| crystal | symmetry | functional | remark | formation energy referenced to the Im-3m phases of CrGa$_{4}$ and CrAl$_{4}$ [meV atom⁻¹] |
|---|---|---|---|---|
| CrAl2Ga2 | Fmmm | GGA-PBEsol | doubtful: the cell and its end members may not have kept one structure | -11.13 |